ωB97M-V//PBE0-D3(BJ) gives gaseous Ir(cod)Cp (cod: 1,5-cyclooctadiene) a ground-state multiplicity of 1.
ωB97M-V//ωB97X-D3(BJ) gives gaseous SeI⁻ (anion of: selenium monoiodide) a ground-state spin multiplicity (2S + 1) of 1.
ωB97M-V//ωB97X-D3(BJ) gives gaseous CrO2⁺ (cation of: chromium dioxide) a ground-state spin multiplicity (2S + 1) of 2.
ωB97M-V//ωB97X-D3(BJ) gives gaseous Rh(acac)2⁻ (anion of: bis(acetylacetonato)rhodium) a ground-state spin multiplicity (2S + 1) of 1.
ωB97M-V//ωB97X-D3(BJ) predicts that gaseous CoCl2(SMe2) (name: dichloro(dimethyl sulfide)cobalt) has a ground-state spin multiplicity (2S + 1) of 4.
ωB97M-V//PBE0-D3(BJ) predicts that gaseous ReI2 has a ground-state multiplicity of 6.
ωB97M-V//ωB97X-D3(BJ) predicts that gaseous IrO2(OH)2⁺ (cation of: dihydroxodioxoiridium) has a ground-state spin multiplicity (2S + 1) of 1.
ωB97M-V//ωB97X-D3(BJ) gives gaseous Hf(EtCp) (name: (ethylcyclopentadienyl)hafnium) a ground-state spin multiplicity (2S + 1) of 2.
ωB97M-V//ωB97X-D3(BJ) predicts that gaseous Hf(NMe2)2(OMe)⁺ (cation of: bis(dimethylamido)(methoxo)hafnium) has a ground-state spin multiplicity (2S + 1) of 1.
ωB97M-V//PBE0-D3(BJ) predicts that gaseous IrCp(C2H4)(CO) has a ground-state multiplicity of 1.
ωB97M-V//ωB97X-D3(BJ) gives gaseous MoCp(NO)⁺ (cation of: (cyclopentadienyl)(nitrosyl)molybdenum) (remark: spin-contaminated) a ground-state spin multiplicity (2S + 1) of 2.
ωB97M-V//PBE0-D3(BJ) predicts that gaseous Pt(EtCp)2 has a ground-state multiplicity of 1.